Crystal  Space group  System  Method  Remark  Result
monoclinic hafnia  #14  pair made of hydrogen at an interstitial site and a nitrogen-on-oxygen substitution (H(i)–N(O)), 3-fold Hf-coordinated O site, mean distance 2.08 Å, total magnetic moment 1 μB for q = +1 and 0 μB for q = 0  r2SCAN meta-GGA  one charge is never the lowest (negative U)  total mass-weighted distortion ΔQ (+1/0) 2.65 amu^½ Å; maximum ionic displacement between the +1 and 0 charge states 0.22 Å
β-silicon nitride  -  mercury-on-silicon substitution (Hg(Si)), M_tot = 2 μ_B at q = 0, M_tot = 1 μ_B at q = -1  r2SCAN meta-GGA  -  total mass-weighted distortion ΔQ (0/-1) 1.29 amu^½ Å; maximum ionic displacement between the 0 and -1 charge states 0.10 Å